First-principles data

Calculations on a bromine dopant on a chlorine site (1-fold site) in PtTeCl2 (P21/m, no. 11) (on 1 of 16 sublattice sites) with r²SCAN+rVV10 yield a unit-cell parameter a of 7.504 Å, a cell length b of 3.714 Å, a c-axis lattice parameter of 7.885 Å, a ⟨dNN⟩ at the dopant site of 2.644 Å and a volume change per atom of 0.813 %.
With r2SCAN meta-GGA, we obtain for Co3Ga3Ge (R-3m) a unit-cell parameter a of 7.965 Å and a c-axis lattice parameter of 4.950 Å.
With r²SCAN+D3(BJ), we obtain for Li2HOCl (P4mm, no. 99) a unit-cell parameter a of 3.873 Å.
With r2SCAN meta-GGA, we obtain for the tantalum vanadium germanide TaVGe (P-62m, no. 189) a unit-cell parameter a of 6.789 Å, a c-axis lattice parameter of 3.462 Å, a crystallographic density Dx of 10.98 g/cm3, a mean nearest-neighbour distance of 2.557 Å and an avg. distance from Ge to its 6 NNs of 2.569 Å.